Calculations on SrPbGe2O6 (Fm-3m) (-1.5% uniaxial strain along [111]) with LDA yield a mean atomic volume of 11 Å3/atom.

Calculations on Lu2ScAlO6 (C2/m, monoclinic) with MACE-MPA-0 (machine-learned potential) yield a min. optical phonon freq. at Γ (imag. as negative) of -78.20 cm⁻¹.